cadmium mercury selenide (Cd5Hg2Se7) [P1], neutral Hg vacancy (V_Hg) (site 1 of 2), 28-atom cell by r2SCAN → average nearest-neighbor outward relaxation at the defect site -0.203 Å, largest displacement magnitude among host-lattice atoms 0.249 Å
CuCrGeS4 [C2/m], neutral Ge-on-S antisite (next to 1 Cr, 1 Cu and 2 Ge), 28-atom cell by r2SCAN → average nearest-neighbor outward relaxation at the defect site 0.082 Å, largest displacement magnitude among host-lattice atoms 0.194 Å
Pb5SnSSe5 [P1], neutral Se vacancy (site 2 of 5), 36-atom cell by HSE06 → average nearest-neighbor outward relaxation at the defect site -0.103 Å, largest displacement magnitude among host-lattice atoms 0.362 Å
hafnium zirconium oxide (HfZr3O8) [I-42m], neutral Hf vacancy (V_Hf), 48-atom cell by r2SCAN → average nearest-neighbor outward relaxation at the defect site 0.042 Å, largest displacement magnitude among host-lattice atoms 0.216 Å